Calculated properties

H-covered InP(001)-2×2, neutral Te atom on P's site, dimers with one H each, 1.39 nm² simulation cell
functional: rev-vdW-DF2//r2SCAN+rVV10
remark: r2SCAN+rVV10 missed its lab check; the dopant has lost some of that site's bonds
segregation energy from the ninth atomic layer to the top atomic layer (a threefold site next to one anion) (negative if favourable): -0.65 eV